First-principles data

In the lab, Co (phase not stated) shows a mean surface energy of 2.282 J/m² (high temperature, printed temperature unit doubtful).
Q: What does PBE give for the (0001) dhcp Co surface (P63/mmc) (13.9 Å thick film) (remark: doubtful: it includes the strain energy of another functional's geometry)?
A: The surface energy per unit area is 2.13 J m⁻².

Task: estimate the PBE result for the (10-10) trigonal GaIn5P6 surface (P31m) (6.2 Å thick film).
Answer: E_vac − E_VBM 5.42 eV

Q: What does r²SCAN+rVV10 give for the (0 1 0) orthorhombic Mo2WNb surface (Cmm2) (9.1 Å thick film)?
A: The work function φ is 4.71 eV.

Task: estimate the PBEsol result for a (010) film of CoB (about 11 Å thick).
Answer: DOS within ~0.2 eV of EF 0.527 states/eV per atom

Q: What does r²SCAN+rVV10 give for a neutral N vacancy (next to 4 Ti and 2 Zr) in ZrTiN2 (Pmmn) (32-atom cell)?
A: The DOS within ~0.4 eV of EF is 0.382 states/eV per atom.

Task: estimate the PBEsol result for the (1 0 1) tetragonal CuLiS surface (P42/mmc) (9.5 Å thick film).
Answer: conduction band minimum below the vacuum level 2.65 eV

Task: estimate the PET-OMat-S (machine-learned potential) result for the (1 0 0) tetragonal TaTe4 surface (P4/mcc) (6.6 Å thick film).
Answer: surface energy per unit area 0.05 J m⁻²

Q: What does WC give for the (10-10) hexagonal ZnMg2 surface (P-62m) (4.6 Å thick film)?
A: The DOS within ~0.2 eV of EF is 0.556 states/eV per atom.

Task: estimate the PET-OMat-S (machine-learned potential) result for As replacing Sn in ζ′-SnAu5 (1/4 substitution).
Answer: ΔE_sub 0.97 eV

Task: estimate the PBEsol result for the (1 1 0) anatase HfO2 surface (7.0 Å thick film).
Answer: mean NN distance 1.976 Å, vertical distance between the film's topmost and bottommost nuclei 5.821 Å and minimum atomic pair distance r_min 1.919 Å

Q: What does HSE06 give for In4AlP3Sb2 (Cm)?
A: The calculated band-gap energy is 0.57 eV.

Task: estimate the LDA (VWN) result for the (1 1 0) tetragonal CoMnHf2 surface (P4/mmm) (6.6 Å thick film) (remark: doubtful: it includes the strain energy of another functional's geometry).
Answer: surface energy per unit area 2.64 J m⁻²

Task: estimate the LDA result for tetragonal TlNiFeS2 (I-4m2) (remark: not the ground state).
Answer: calculated band-gap energy 0.00 eV

Task: estimate the PBEsol result for tetragonal ordered Si0.5Ge2.5N4 (I-4).
Answer: crystal density 5.426 g/cm^3, mean NN distance 1.807 Å, a 6.773 Å, unit-cell parameter c 6.715 Å, average distance from Si to its 4 nearest neighbors 1.756 Å and average distance from Ge to its 4 nearest neighbors 1.847 Å

Q: What does PBE+D3(BJ) give for monoclinic HfSeS (Cm)?
A: The average distance from Se to its 3 nearest neighbors is 2.670 Å and the average distance from S to its 3 nearest neighbors is 2.540 Å.

Q: What does PBE give for Cu substituting for Ag in CaAg (Cmcm) (1 in 12)?
A: The DOS within ~0.4 eV of EF is 0.555 states/eV per atom.

Q: What does PET-OMat-S+D3(BJ) (machine-learned potential) give for a neutral S vacancy (site 1 of 7) in trigonal ordered WS1.75Se0.25 (P3m1) (48-atom supercell, referenced to the pure elements)?
A: The defect formation energy is 3.60 eV.

Task: estimate the LDA result for HgZnSeTe (R3m).
Answer: calculated energy gap between occupied and unoccupied states 0.000 eV

Q: What does PET-MAD-S 1.6 (machine-learned potential) give for the (11-20) trigonal ordered Ga0.5Al0.5P0.5Sb0.5 surface (P3m1) (12.3 Å thick film)?
A: The surface energy per unit area is 0.44 J m⁻².

Q: What does PET-OMat-S (machine-learned potential) give for tetragonal Ru2SrAs2 (I4/mmm)?
A: The formation energy from the elements is -0.64 eV/atom.

Q: What does PET-MAD-S 1.6 (machine-learned potential) give for trigonal ordered Al0.75Ga0.25As0.5Sb0.5 (P3m1)?
A: The formation energy from the elements is -0.36 eV/atom.

Task: estimate the PBE+D3(BJ) result for a neutral S vacancy (site 4 of 6) in Nb2S3Se (P3m1) (36-atom cell, from the pure elements).
Answer: defect formation energy 2.62 eV

Task: estimate the HSE06@PBE result for the (0001) Na3As-type Na3P surface (17.5 Å thick film) (remark: doubtful: the k-mesh, or the interpolation on it, may be too coarse).
Answer: calculated band-gap energy 1.10 eV

Measurements on bulk InP (zinc blende, F-43m) find a band gap of 1.34 eV (300 K).
Task: estimate the HSE06@PBE result for the (110) surface of zinc-blende InP (F-43m) (4.2 Å film).
Answer: calculated direct band gap 2.508 eV